Simulation summary

According to r2SCAN+rVV10, Rb3La2UTe6 in C2/m has an opposite-spin valence band edge below the VBM of 1.39 eV and an energy separation between the spin-up and spin-down conduction band minima of 0.13 eV. According to r2SCAN+rVV10, C₆H₄CuN₆O₄ in C2/m has an electron DOS effective mass of 19 m₀, a 300 K effective density of conduction-band states N_C of 2e+21 cm⁻³, a gap to the next-higher conduction band in the same spin channel of 0.23 eV, a m_h* of 13 m₀, a hole mass m_h along the layers of 9.5 m₀ and an effective hole mass for density of states calculations of 12 m₀. According to r²SCAN, AuSn₄ in I4₁/a (remark: elastically unstable) has an elastic stiffness C16 of -6.8 GPa. According to r2SCAN+rVV10, SrLa₂AlO in P4/mmm has an O-site V_zz of 0.53 ×10²¹ V/m², an oxygen electric field gradient (EFG) asymmetry parameter of 0.00, a magnitude of e²qQ/h at the O site of 0.329 MHz and a max. NQR freq. (O) of 0.099 MHz.